Simulation summary

formula & space group & system & theory & remark & result \\
\hline
MnP-type NiSi (001) & Pnma, No. 62 & 5.5 Å film & r2SCAN meta-GGA & - & density of states within about 0.2 eV of the Fermi level 0.566 states/eV per atom \\
AgCu$_2$AuSn$_2$ (100) & I4mm, No. 107 & 4.2 Å film & DFT (PBE) & doubtful & density of states within about 0.2 eV of the Fermi level 0.460 states/eV per atom \\
HfTiSi$_2$ & - & (100)-oriented slab, about 7 Å thick (on the ordered crystal's own axes), with Ta for the outermost Ti & DFT-LDA & - & density of states within about 0.2 eV of the Fermi level 0.629 states/eV per atom \\
CuAl$_2$ (010) & Cmmm, No. 65 & 11.6 Å film & PW91 & - & density of states within about 0.2 eV of the Fermi level 0.369 states/eV per atom \\
TiS$_2$ & P-3m1, No. 164 & two-dimensional structure, 3 layers & PBE+D3(BJ) & doubtful & density of states within about 0.2 eV of the Fermi level 0.144 states/eV per atom \\
Ni$_2$Cu$_3$ & - & (001)-oriented slab, about 12 Å thick ({110} on the underlying cubic axes), with Au for the outermost Cu & DFT-LDA & doubtful & density of states within about 0.2 eV of the Fermi level 0.871 states/eV per atom \\
Ti$_2$CN & Pmmn, No. 59 & - & DFT (PBEsol) & - & density of states within about 0.2 eV of the Fermi level 0.284 states/eV per atom \\
TiPtGe2 & Pmc21 & (010) surface, 19.4 Å film & DFT (PBE) & - & density of states within about 0.2 eV of the Fermi level 0.700 states/eV per atom \\
TaGeSi & P3212 & (0001) surface, 6.6 Å film & DFT (PBE) & - & density of states within about 0.2 eV of the Fermi level 0.749 states/eV per atom \\
MnCoPdNi (110) & Pmm2, No. 25 & 6.3 Å film & DFT (PBE) & - & density of states within about 0.2 eV of the Fermi level 0.892 states/eV per atom; spin polarisation near the Fermi level -66.49 %; largest spin moment on one atom 3.961 μB \\
NiSb$_2$ (010) & Pnnm, No. 58 & 9.6 Å film & r2SCAN meta-GGA & - & density of states within about 0.2 eV of the Fermi level 0.519 states/eV per atom \\
Ni$_2$TlS$_2$ (101) & I4/mmm, No. 139 & 10.7 Å film & DFT (PBEsol) & - & density of states within about 0.2 eV of the Fermi level 0.902 states/eV per atom \\
Ti$_2$AlN MAX phase & - & - & DFT-LDA & - & density of states within about 0.2 eV of the Fermi level 0.470 states/eV per atom \\
eta-AuSn$_4$ & Ccce, No. 68 & - & DFT (PBE) & - & density of states within about 0.2 eV of the Fermi level 0.452 states/eV per atom \\
Al$_2$CS (11-20) & R3m, No. 160 & 8.5 Å film & DFT (PBE) & - & density of states within about 0.2 eV of the Fermi level 0.257 states/eV per atom \\
In$_2$Ga (001) & I4/mmm, No. 139 & 18.9 Å film & r2SCAN+D3(BJ) & - & density of states within about 0.2 eV of the Fermi level 0.381 states/eV per atom \\
MnZnS$_2$ (110) & P4/mmm, No. 123 & 7.3 Å film & DFT-LDA & - & density of states within about 0.2 eV of the Fermi level 0.404 states/eV per atom; spin polarisation near the Fermi level -5.10 %; largest spin moment on one atom 3.805 μB \\
AuInTe$_2$ & P3m1, No. 156 & - & DFT (PBEsol) & - & density of states within about 0.2 eV of the Fermi level 0.243 states/eV per atom \\
RuNiGeSi & P21/m & - & optB86b-vdW & - & density of states within about 0.2 eV of the Fermi level 0.375 states/eV per atom \\
SnSi & - & (100) film, about 11 Å thick, with Ge for the outermost Si & PBE+rVV10L & doubtful & density of states within about 0.2 eV of the Fermi level 0.387 states/eV per atom \\
B2 TiCo (110) & - & 10.5 Å film & DFT (PBE) & - & density of states within about 0.2 eV of the Fermi level 0.848 states/eV per atom; spin polarisation near the Fermi level 28.91 %; largest spin moment on one atom 0.807 μB \\
Co & Fm-3m & (001) surface, 19.3 Å film & DFT-LDA & - & density of states within about 0.2 eV of the Fermi level 1.240 states/eV per atom; spin polarisation near the Fermi level -66.07 %; largest spin moment on one atom 1.773 μB \\
La2NiS4 & I4/mmm & (100) surface, 4.7 Å film & PW91 & - & density of states within about 0.2 eV of the Fermi level 0.723 states/eV per atom; spin polarisation near the Fermi level -29.12 %; largest spin moment on one atom 0.673 μB \\
VSnSe4 & P2/m & sheet, 2 layers & r2SCAN+D3(BJ) & - & density of states within about 0.2 eV of the Fermi level 0.397 states/eV per atom; spin polarisation near the Fermi level 58.60 %; largest spin moment on one atom 1.402 μB \\
hcp Zn (0001) & - & 12.0 Å film & DFT (PBEsol) & - & density of states within about 0.2 eV of the Fermi level 0.160 states/eV per atom \\
Ta2W2Mo3 & C2/m & - & r2SCAN meta-GGA & - & density of states within about 0.2 eV of the Fermi level 0.407 states/eV per atom \\
NiFe & - & (001)-oriented slab, about 9 Å thick ({10-10} on the underlying hexagonal axes) & DFT (PBEsol) & - & density of states within about 0.2 eV of the Fermi level 0.765 states/eV per atom; spin polarisation near the Fermi level -58.66 %; largest spin moment on one atom 2.834 μB \\
RuIr & P-6m2, No. 187 & - & BLYP & - & density of states within about 0.2 eV of the Fermi level 0.885 states/eV per atom; mean Fermi velocity 5.614 10⁵ m/s \\
RhAl3 & P4/mmm & (110) surface, 6.1 Å film & r2SCAN meta-GGA & - & density of states within about 0.2 eV of the Fermi level 0.627 states/eV per atom \\
CoNi$_2$Al$_3$ (010) & P2$_1$/m, No. 11 & 6.0 Å film & DFT-LDA & - & density of states within about 0.2 eV of the Fermi level 0.578 states/eV per atom \\
MnP-type ZrTe (001) & Pnma, No. 62 & 10.5 Å film & DFT (PBEsol) & - & density of states within about 0.2 eV of the Fermi level 0.924 states/eV per atom \\
Li$_2$GaPTe (110) & P4/mmm, No. 123 & 10.1 Å film & DFT-LDA & doubtful & density of states within about 0.2 eV of the Fermi level 0.271 states/eV per atom \\